First-principles data

| Crystal | Space group | System | Method | Remark | Result |
|---|---|---|---|---|---|
| monoclinic vanadium trioxide | - | - | r2SCAN+U | - | O vacancy formation energy E_vac at the surface 5.19 eV |
| Mg2BN2Br | C2/c | - | DFT-HSE06 | - | calculated bandgap 4.6 eV |
| La3IrCd3 | Fd-3m | (111) surface | DFT-r2SCAN | - | specific surface energy 0.8 J/m2 |
| hexagonal RbScBr₃ | P6₃/mmc | - | r2SCAN+rVV10 | - | ΔHf -1.9 eV/atom |
| triclinic Cu₂ZnSnTe₂Se₂ | P1 | (010) surface plane | DFT-r2SCAN | - | specific surface energy 0.4 J/m2 |
| LuAP (lutetium orthoaluminate) | - | - | r2SCAN+U, at the ground state's structure | - | Ce(III) 5d level depth below EC (est.) 0.93 eV |
| rhombohedral K₂Ca₂(CO₃)₃ | R3 | (02-21) surface plane | r2SCAN+rVV10 | perhaps lowered by a distortion | specific surface energy 0.7 J/m2 |
| Sc7SbS5 | Cmcm | - | r2SCAN+rVV10 | - | K0 101 GPa |
| orthorhombic zinc germanium dinitride | - | spin-unpolarized | r2SCANh | - | ΔHf -0.4 eV/atom |
| TmAuW2O8 | P2/c | - | an optimally tuned hybrid | 4f levels left out | calculated bandgap 2.9 eV |
| tetragonal ZnBe₃Te₄ | I-42m | (102) surface plane | DFT-r2SCAN | - | specific surface energy 0.4 J/m2 |
| rhombohedral PrInTe₂ | R-3m | - | HSE06 with spin-orbit coupling where it matters, averaged at 300 K, over all directions | without spin-orbit coupling | average hole effective mass (HSE06) 0.15 mₑ |
| cubic Zr₆AuIn | Pm-3 | (221) surface plane | DFT-r2SCAN | - | specific surface energy 1.9 J/m2 |
| Hg2Cd2ZnTe5 | I-4m2 | interstitial Co | r2SCAN+rVV10 | may include the filling of a band | binding energy of a single interstitial Co atom -1.94 eV |
| Nd4AsS3 | I4/mmm | - | r2SCAN+rVV10 | - | G 48 GPa; Young's modulus (Y) 123 GPa |
| orthorhombic ZrPtZn | Pnma | - | DFT-r2SCAN | - | K0 150 GPa |